formula, symmetry, system, method, shortest interatomic distance from Ru in the bulk crystal (charge state 0) [Å], Löwdin partial charge of Ru in the bulk for the 0 charge state [e], "relaxation volume in the bulk, charge state 0 [Å^3]"
Si, "Fd-3m, no. 227", "Ru substituting for Si at the 30° Shockley partial, Burgers vector 1/6⟨112⟩, line along ⟨110⟩, glide plane (111), core structure: glide set, with its core atoms paired along the line, one defect per 15.4 Å of line", DFT (r2SCAN), 2.31, 0.07, -2.9